Simulation summary

compound & space group & functional & result \\
\hline
In$_4$Al$_2$Si$_3$O$_{11}$ & #18 & hybrid DFT (HSE06) & calculated smallest direct gap 1.97 eV; calculated band gap in the presence of spin-orbit coupling 1.93 eV; density 3.80 g/cc; E$_{compound}$ − E$_{competing}$ phases 137 meV atom⁻¹ \\
orthorhombic CaHfO3 & Pnma & hybrid DFT (HSE06) & calculated smallest direct gap 6.15 eV; calculated band gap in the presence of spin-orbit coupling 6.09 eV \\
MgGa2N2 & R-3m & hybrid DFT (HSE06) & calculated smallest direct gap 2.76 eV \\
Ag3NbS4 & P-43n & hybrid DFT (HSE06) & calculated smallest direct gap 1.12 eV; calculated band gap in the presence of spin-orbit coupling 1.11 eV \\